| crystal | symmetry | case | method | zero phonon line (hole capture at charge -1) [eV] | relaxation energy (hole capture at charge -1) [eV] | mean phonon energy (hole capture at charge -1) [meV] | lower bound on the Huang Rhys factor (hole capture at charge -1) | classical barrier to nonradiative capture (hole capture at charge -1) [eV] | emission peak if radiative (hole capture at charge -1) [eV] |
|---|---|---|---|---|---|---|---|---|---|
| K3 Na2 P3 Sn1 | Cmce, #64 | Ni-on-Sn substitution (NiSn) | r²SCAN+rVV10 with HSE06 band edges | 0.95 | 0.29 | 24 | 11.8 | 0.38 | 0.66 |